Simulation summary

Crystal & System & Theory & Remark & Mean length of the stretching bonds [Å] \\
\hline
NH2-terminated α-cristobalite SiO2(101) (4.9 NH2/nm²) & band of the N-H stretch of NH2 bonded to Hf and Si (the lower in wavenumber of 2 such; one mode per cell) at the reacting site after the step N-H* + HfCl4 → N-HfCl3* + HCl, 1.6 nm² supercell & DFT-PBEsol & one of several forms of this termination; the product may have lower forms & 1.035 \\
clean Si(001)-(2×1) surface & band of the Si-H stretch of SiH bonded to two Cl and Ge (one mode per cell) at the reacting site after the step SiH2Cl2(g) → SiHCl2* + H* (at neighbouring atoms of two dimers in one row (bare Ge and bare Ge)), 2.4 nm² supercell & rev-vdW-DF2 & the product may have lower forms & 1.491 \\